Q: What does PBE0-D3(BJ)//ωB97X-D3(BJ) give for the gas-phase dissociative ionization e⁻ + Al(iPr)2 → Al(iPr)⁺ + iPr + 2 e⁻ (remark: not checked against measurements)?
A: The thermochemical onset at 0 K is 8.55 eV.

Task: estimate the CCSD(T)//ωB97X-D3(BJ) result for the ionizing collision of an electron with a free SiF$_3$O molecule producing SiOF$_2$ + F⁺ + 2e (remark: not checked against measurements).
Answer: thermochemical onset at 0 K 21.53 eV

Q: What does CCSD(T)//ωB97X-D3(BJ) give for the gas-phase dissociative electron attachment e⁻ + Co(allyl)(CO) → Co(CO)⁻ + allyl (remark: not checked against measurements)?
A: The thermochemical onset at 0 K is 1.89 eV.

Task: estimate the ωB97M-V//ωB97X-D3(BJ) result for the gas-phase dissociative ionization e⁻ + GeMe2(iPr) → GeMe2 + iPr⁺ + 2 e⁻ (remark: not checked against measurements; a structure keeps a stray imaginary mode).
Answer: thermochemical onset at 0 K 8.94 eV

Task: estimate the ωB97M-V//ωB97X-D3(BJ) result for the gas-phase electron–ReF$_6$ collision process yielding the ReF$_5$⁺ fragment ion, a neutral F atom and 2 free electrons (remark: not checked against measurements).
Answer: thermochemical onset at 0 K 14.27 eV

Task: estimate the ωB97M-V//ωB97X-D3(BJ) result for the gas-phase dissociative electron attachment e⁻ + MoCl4(NEt2) → MoCl4⁻ + NEt2 (remark: not checked against measurements).
Answer: thermochemical onset at 0 K -1.17 eV

Task: estimate the CCSD(T)//ωB97X-D3(BJ) result for dissociative ionization of gaseous RuCl4 into RuCl3 + Cl⁺ + 2 e⁻ by electron impact (remark: not checked against measurements; a ground state's spin is unsure).
Answer: thermochemical onset at 0 K 15.30 eV

Task: estimate the ωB97M-V//ωB97X-D3(BJ) result for the gas-phase dissociative ionization e⁻ + Si(NH2)(OMe)3 → Si(OMe)3 + NH2⁺ + 2 e⁻ (remark: not checked against measurements).
Answer: thermochemical onset at 0 K 16.12 eV

Task: estimate the B2GP-PLYP-D3(BJ)//ωB97X-D3(BJ) result for the gas-phase dissociative ionization e⁻ + Ti(SiMe3)Cl3 → TiCl3 + SiMe3⁺ + 2 e⁻ (remark: not checked against measurements).
Answer: thermochemical onset at 0 K 8.25 eV

Task: estimate the B2GP-PLYP-D3(BJ)//ωB97X-D3(BJ) result for the gas-phase dissociative electron attachment e⁻ + ZnCl(OH) → ZnCl⁻ + OH (remark: not checked against measurements).
Answer: thermochemical onset at 0 K 2.01 eV

Task: estimate the CCSD(T)//ωB97X-D3(BJ) result for the gas-phase dissociative electron attachment e⁻ + EtPO3H2 → PO(OH)2 + C2H5⁻ (parent molecule: ethylphosphonic acid) (remark: not checked against measurements).
Answer: thermochemical onset at 0 K 4.14 eV

Task: estimate the ωB97M-V//ωB97X-D3(BJ) result for the gas-phase dissociative electron attachment e⁻ + TaCl4(OH) → TaCl4 + OH⁻ (remark: not checked against measurements).
Answer: thermochemical onset at 0 K 2.57 eV

Q: What does r2SCAN-D4//ωB97X-D3(BJ) give for the gas-phase dissociative ionization e⁻ + Ru(allyl)Br → Ru(allyl) + Br⁺ + 2 e⁻ (remark: not checked against measurements)?
A: The thermochemical onset at 0 K is 15.66 eV.

Task: estimate the CCSD(T)//ωB97X-D3(BJ) result for the gas-phase dissociative ionization e⁻ + ZnHMe → ZnMe + H⁺ + 2 e⁻ (remark: not checked against measurements).
Answer: thermochemical onset at 0 K 17.01 eV

Q: What does PBE0-D3(BJ)//ωB97X-D3(BJ) give for the gas-phase dissociative ionization e⁻ + CuHF → CuH + F⁺ + 2 e⁻ (remark: not checked against measurements)?
A: The thermochemical onset at 0 K is 20.75 eV.

Task: estimate the PBE0-D3(BJ)//ωB97X-D3(BJ) result for the gas-phase dissociative electron attachment e⁻ + RhMe(CO) → RhMe⁻ + CO (remark: not checked against measurements).
Answer: thermochemical onset at 0 K 1.34 eV

Q: What does CCSD(T)//ωB97X-D3(BJ) give for the gas-phase dissociative ionization e⁻ + GeMe2F2 → GeMe2F + F⁺ + 2 e⁻ (remark: not checked against measurements)?
A: The thermochemical onset at 0 K is 23.14 eV.

Q: What does ωB97M-V//ωB97X-D3(BJ) give for the gas-phase dissociative ionization e⁻ + MoCl5(SMe) → MoCl5 + SMe⁺ + 2 e⁻ (remark: not checked against measurements; spin-contaminated)?
A: The thermochemical onset at 0 K is 9.91 eV.

Task: estimate the PBE0-D3(BJ)//ωB97X-D3(BJ) result for fragmentation of a free SrCl molecule into Sr⁺ + Cl⁻ by inelastic electron scattering (remark: not checked against measurements).
Answer: thermochemical onset at 0 K 6.45 eV

Task: estimate the PBE0-D3(BJ)//ωB97X-D3(BJ) result for the gas-phase dissociative ionization e⁻ + SiCpH2 → SiCpH + H⁺ + 2 e⁻ (remark: not checked against measurements).
Answer: thermochemical onset at 0 K 15.81 eV

Q: What does B2GP-PLYP-D3(BJ)//ωB97X-D3(BJ) give for the ionizing collision of an electron with a free ZrF$_2$Cl molecule producing ZrFCl + F⁺ + 2e (remark: not checked against measurements)?
A: The thermochemical onset at 0 K is 24.27 eV.

Task: estimate the r2SCAN-D4//ωB97X-D3(BJ) result for the gas-phase dissociative ionization e⁻ + MoO2Cl2(NMe3) → MoO2Cl(NMe3) + Cl⁺ + 2 e⁻ (remark: not checked against measurements).
Answer: thermochemical onset at 0 K 16.58 eV

Q: What does CCSD(T)//ωB97X-D3(BJ) give for the gas-phase dissociative ionization e⁻ + 1-C6H12 → CH2CHCH2CH2CH2⁺ (rearranged) + CH3 + 2 e⁻ (parent molecule: 1-hexene)?
A: The thermochemical onset at 0 K is 10.60 eV.

Task: estimate the PBE0-D3(BJ)//ωB97X-D3(BJ) result for the gas-phase dissociative ionization e⁻ + Ti(NH2)2(NMe2)2 → Ti(NH2)(NMe2)2⁺ + NH2 + 2 e⁻ (remark: not checked against measurements).
Answer: thermochemical onset at 0 K 9.45 eV